Calculated properties

orthorhombic Cr2WMoC4 [Pmm2], cobalt substituting for chromium (site 2 of 2), 1 out of 8
functional: HSE06
density of states within about 0.4 eV of the Fermi level: 0.218 states/eV per atom

cubic ordered W0.375Mo0.625 [Im-3m]
functional: rev-vdW-DF2
density of states within about 0.4 eV of the Fermi level: 0.611 states/eV per atom

cubic ZrIrCuAl [F-43m], neutral vacant zirconium site, 32 atoms/cell
functional: BEEF-vdW
density of states within about 0.4 eV of the Fermi level: 0.632 states/eV per atom

tetragonal Y2MnPt3Al4 [P-4m2], neutral antisite manganese on the platinum sublattice (4-fold site), 30 atoms/cell
functional: r2SCAN
density of states within about 0.4 eV of the Fermi level: 0.580 states/eV per atom
spin polarisation near the Fermi level: -2.23 %
net spin moment of the cell: 14.02 μB
largest spin moment on one atom: 3.772 μB

orthorhombic Ta3NbV6Si6 [Amm2]
functional: PBEsol
density of states within about 0.4 eV of the Fermi level: 0.673 states/eV per atom

orthorhombic Sc4PdGa3 [Pmm2], neutral vacant gallium site (site 1 of 3), 32 atoms/cell
functional: optB88-vdW
density of states within about 0.4 eV of the Fermi level: 0.863 states/eV per atom

orthorhombic Ba2MgAg3Sn4 [C222], aluminum substituting for tin (site 1 of 3), 1 out of 12
functional: r2SCAN
density of states within about 0.4 eV of the Fermi level: 0.406 states/eV per atom

D88 Zr5Si3, cadmium substituting for zirconium (15-fold site), 1 out of 20
functional: optB88-vdW
density of states within about 0.4 eV of the Fermi level: 0.545 states/eV per atom

tetragonal Sc4CS3 [I4/mmm], chlorine substituting for sulfur (site 2 of 2), 1 out of 12
functional: HSE06
density of states within about 0.4 eV of the Fermi level: 0.288 states/eV per atom

Fe3PtN [Pm-3m]
functional: SCAN
density of states within about 0.4 eV of the Fermi level: 0.703 states/eV per atom
spin polarisation near the Fermi level: -74.15 %
largest spin moment on one atom: 2.850 μB

tetragonal ordered Hf2Ge0.5Si0.5 [I422], neutral vacant hafnium site, 24 atoms/cell
functional: TPSS
density of states within about 0.4 eV of the Fermi level: 0.683 states/eV per atom

trigonal Fe6Ga2B [P31m], neutral vacant iron site (9-fold site), 27 atoms/cell
functional: r2SCAN
density of states within about 0.4 eV of the Fermi level: 0.470 states/eV per atom
spin polarisation near the Fermi level: -51.88 %
net spin moment of the cell: 42.44 μB
largest spin moment on one atom: 2.765 μB

hexagonal SrRh6Sb3As [P-6m2], nickel substituting for rhodium (11-fold site), 1 out of 18
functional: r2SCAN+rVV10
density of states within about 0.4 eV of the Fermi level: 0.447 states/eV per atom

trigonal Nb3WSi2C6 [P3m1], neutral vacant silicon site (site 1 of 2), 36 atoms/cell
functional: rev-vdW-DF2
density of states within about 0.4 eV of the Fermi level: 0.466 states/eV per atom

tetragonal V7Ir [I4/mmm], titanium substituting for vanadium (site 2 of 3), 1 out of 28
functional: HSE06
density of states within about 0.4 eV of the Fermi level: 0.775 states/eV per atom

trigonal Co3PtPd2 [P3m1], zinc substituting for palladium (site 1 of 2), with 12.5% zinc
functional: r2SCAN+rVV10
density of states within about 0.4 eV of the Fermi level: 0.838 states/eV per atom
spin polarisation near the Fermi level: -63.95 %
net spin moment of the cell: 25.57 μB
largest spin moment on one atom: 2.118 μB

monoclinic Hf2Zr4TiN7 [Cm], neutral vacant nitrogen site (site 4 of 7), 42 atoms/cell
functional: r2SCAN+SOC
density of states within about 0.4 eV of the Fermi level: 0.342 states/eV per atom

D019 Ti3In [P6_3/mmc], molybdenum substituting for titanium, 1 out of 18
functional: PBEsol
density of states within about 0.4 eV of the Fermi level: 1.216 states/eV per atom

Ga-III [I4/mmm]
functional: r2SCAN
density of states within about 0.4 eV of the Fermi level: 0.369 states/eV per atom

tetragonal Pt [I4/mmm], lutetium on a lattice site, 1 out of 36
functional: MS-PBEl
density of states within about 0.4 eV of the Fermi level: 1.369 states/eV per atom

cubic Zr7In [Fm-3m]
functional: r2SCAN
density of states within about 0.4 eV of the Fermi level: 1.289 states/eV per atom

orthorhombic Y6Ru5Ag [Immm]
functional: HSE06
density of states within about 0.4 eV of the Fermi level: 0.428 states/eV per atom

TiNiCuAl [Imm2]
functional: BLYP
density of states within about 0.4 eV of the Fermi level: 0.531 states/eV per atom

Ti3Sn [Pm-3m], Ba substituting for Ti, 1 in 24
functional: r2SCAN
density of states within about 0.4 eV of the Fermi level: 1.298 states/eV per atom

cubic TiNb15 [Pm-3m], neutral vacant niobium site (site 1 of 4), 32 atoms/cell
functional: OFR2
density of states within about 0.4 eV of the Fermi level: 1.327 states/eV per atom

SrGaBi [Pnma]
functional: HISS+SOC
density of states within about 0.4 eV of the Fermi level: 0.135 states/eV per atom

tetragonal PdNi2Ge2Si [P4mm]
functional: PBEsol
density of states within about 0.4 eV of the Fermi level: 0.453 states/eV per atom

InTe [Fm-3m], As substituting for In, 1 in 27
functional: r2SCAN+SOC
density of states within about 0.4 eV of the Fermi level: 0.455 states/eV per atom

cubic HfFe4Al [F-43m], zirconium substituting for hafnium, 1 out of 4
functional: AM05
density of states within about 0.4 eV of the Fermi level: 0.817 states/eV per atom
spin polarisation near the Fermi level: -0.66 %
net spin moment of the cell: 24.63 μB
largest spin moment on one atom: 1.697 μB

orthorhombic TaNb2WS8 [Pmm2], bromine substituting for sulfur (next to 1 Nb and 2 Ta), 1 out of 16
functional: optB88-vdW
density of states within about 0.4 eV of the Fermi level: 0.451 states/eV per atom

tetragonal Ti8Al [I4/mmm]
functional: r2SCAN
density of states within about 0.4 eV of the Fermi level: 1.224 states/eV per atom

orthorhombic In2BiSe4 [Imma], arsenic substituting for selenium (next to 1 Bi and 3 In), 1 out of 16
functional: PBEsol
density of states within about 0.4 eV of the Fermi level: 0.215 states/eV per atom